Simulation summary

Compound & Space group & System & Method & Result & expt. \\
\hline
CdSn3O4 & P4mm, no. 99 & - & PBE+D3(BJ) & lattice parameter a 5.419 Å; lattice constant c 4.597 Å; mass density 6.551 g/cm^3; mean nearest-neighbor separation 2.212 Å & - \\
ThVB4 & Cmmm, no. 65 & - & r2SCAN & lattice parameter a 7.462 Å; unit cell dimension b 9.594 Å; lattice constant c 3.672 Å; mass density 8.243 g/cm^3; mean nearest-neighbor separation 2.028 Å & - \\
Ge2ZrNbO6 & Pmm2, no. 25 & at 3 GPa & PBEsol & lattice parameter a 3.940 Å; unit cell dimension b 7.916 Å; lattice constant c 4.198 Å; mass density 5.395 g/cm^3; mean nearest-neighbor separation 1.982 Å; ⟨d⟩ from the Nb site to its 5 NNs 1.970 Å & - \\
Sr2FeI6 & Fm-3m & at 4 GPa & LDA & lattice parameter a 10.12 Å; mass density 6.354 g/cm^3; mean nearest-neighbor separation 2.735 Å; minimum first-shell distance around I 2.494 Å; longest I–X distance (X = first-shell neighbor) 2.494 Å; relative volume change -8.680 % & - \\
TiGeSi & F222 & -3% uniaxial strain along [001] & PBE & lattice parameter a 4.984 Å; unit cell dimension b 8.496 Å; lattice constant c 8.439 Å; mass density 5.524 g/cm^3; mean nearest-neighbor separation 2.549 Å; minimum first-shell distance around Ti 2.546 Å & - \\
HfZrS4 & C2/m, no. 12 & - & PBE+D3(BJ) & lattice parameter a 13.07 Å; unit cell dimension b 3.617 Å; lattice constant c 6.262 Å; mass density 5.087 g/cm^3; mean nearest-neighbor separation 2.539 Å; β (conventional cell) 118.6 ° & - \\
Cr3FeCo3B7 & Cmcm, no. 63 & - & PBE & lattice parameter a 2.956 Å; unit cell dimension b 17.75 Å; lattice constant c 8.850 Å & - \\
rutile GeO2 & P42/mnm & -1.2% biaxial strain in the (001) plane & PBEsol & lattice parameter a 4.373 Å; lattice constant c 2.910 Å; mass density 6.245 g/cm^3; mean nearest-neighbor separation 1.888 Å; minimum first-shell distance around O 1.888 Å; longest O–X distance (X = first-shell neighbor) 1.889 Å & unstrained GeO2 (tetragonal, P42/mnm): a = 4.4, c = 2.9 Å; unstrained GeO2 (α, tetragonal, P42/mnm): density = 6.239 g/cm³ (293 K) \\